RPBE//rev-vdW-DF2 gives CH$_{2}$CHCH$_{2}$O(a) → CH$_{2}$CHCHO(a) + H(a) on the Rh(111) facet an energy barrier for the surface reaction from the adsorbed initial state of 0.27 eV.